At the r²SCAN level, B₂CaCo₃ in P6/mmm shows a volume of 10.6 Å³ per atom.
According to r²SCAN, Ga₅InLa₂Sc₄ in I4/mmm has a density of states within about 0.4 eV of the Fermi level of 0.543 states/eV per atom, a highest zone-centre vibration of the computed cell of 246.0 cm⁻¹ and an energy of mixing from LaSc2In3 and LaSc2Ga3 in the P4/mmm structure of 14.02 meV/atom.
At the HISS level, NiSiTa in F4̄3m ((001)-plane biaxial strain: +2%) shows a density of states within about 0.2 eV of the Fermi level of 0.454 states/eV per atom, a mean Fermi velocity of 5.556 10⁵ m/s, an energy relative to the unstrained cell of 10.21 meV/atom and a mean in-plane stress, positive in tension of 5.854 GPa.
At the optB88-vdW level, ordered ZnSe₀.₄Te₀.₆ in R3m shows an energy of formation of -0.54 eV per atom.
At the LDA level, KNa2As in Fm-3m shows an energy of formation of -0.42 eV per atom.
According to r²SCAN, GaIn₃S₂Te₄ in P1 has a calculated band gap of 1.62 eV.
At the vdW-DF level, AlBN₂ in P4̄m2 (at a pressure of 2 GPa) shows a calculated band gap of 3.00 eV.
According to OFR2, half-Heusler NbRuSb has a volume of 19.2 Å³ per atom.
According to rVV10, Se₃TaTeW in P3m1 ((0001)-plane biaxial strain: +1.5%) has a volume of 24.0 Å³ per atom.
According to rVV10, Se₄SnTeZn₄ in R3m (remark: without LO-TO splitting) has a top optical phonon of 226 cm⁻¹.
According to r²SCAN+SOC, B₂NbV in Amm2 (remark: doubtful: it includes the strain energy of another functional's geometry) has an energy of formation of -0.83 eV per atom.
According to PET-OMat-S (machine-learned potential), AgAl₂MgPt₂Zr₃ in Amm2 has a bulk modulus of 124 GPa.
According to HSE06+D3(BJ), S₄Te₂Zr₃ in P3m1 ((0001)-plane biaxial strain: -2%) has a calculated band gap of 0.00 eV.
According to LDA, ScRh3 in P63/mmc has a density of states within about 0.2 eV of the Fermi level of 0.824 states/eV per atom.
At the PBEsol+SOC level, CoMn₇ in Fm3̄m (lattice fixed to that of CoNi₇) shows a density of states within about 0.2 eV of the Fermi level of 1.453 states/eV per atom and a largest spin moment on one atom of 0.001 μB.
At the r²SCAN+SOC level, LaPt₄Zn in P6̄m2 shows a density of states within about 0.2 eV of the Fermi level of 0.626 states/eV per atom.
According to vdW-DF2, Cu2Si in Immm (remark: doubtful: it relaxed to a cell whose proportions differ from the given one's by over 8%) has a transverse speed of sound in a polycrystal of 1.573 km/s and an elastic Debye temperature of 220.5 K.
At the PBEsol level, Lu₂O₆ScSn₃ in C2/m shows a volume of 15.8 Å³ per atom.
According to AM05, CaCdHP in R3̄m (remark: doubtful: it includes the strain energy of another functional's geometry) has an energy of formation of -0.56 eV per atom.
According to HSE06, alpha-zirconium monosilicide in Pnma has a density of states within about 0.2 eV of the Fermi level of 0.164 states/eV per atom.
At the PET-OMAD-S (machine-learned potential) level, ordered MgSe₀.₅Te₀.₅ in I4̄2d shows a bulk modulus of 38 GPa.
At the LDA level, lanthanum tantalate in I4₁/a shows a calculated smallest direct gap of 4.722 eV.
At the HSE06 level, CsSScSe in R3m shows an energy of formation of -1.81 eV per atom.
According to PBEsol, Cu2Al3 in P-3m1 has a volume of 14.5 Å³ per atom.
According to r²SCAN, C₃NbRuW in Cm has an electron-phonon coupling constant λ of 0.449 and an electrons' mean free path at 300 K of 5.524 nm.
At the PBEsol level, HfVW in P3m1 shows a volume of 16.4 Å³ per atom.
According to M06-SX, HfPt₄S₁₀ in C2/m has a calculated smallest direct gap of 2.118 eV.
At the HSE06 level, In3AlAs3Sb in Pmm2 (at 2 GPa) shows a longest distance from As to its first shell of neighbours of 2.643 Å and a change in volume of -3.194 %.
According to vdW-DF3-opt1, C₃Nb₃Ta₂Ti in R3 has an energy of formation of -0.61 eV per atom.
At the HSE06 level, Cu₃Ti in Fm3̄m (lattice fixed to that of VCu₃) shows a calculated band gap of 0.00 eV.
At the HSE06+D3(BJ) level, Lu2PbI2 in R-3m shows an energy of formation of -1.29 eV per atom.
According to HSE06, GeLa₂Ni₈Si in Immm has an energy of formation of -0.48 eV per atom.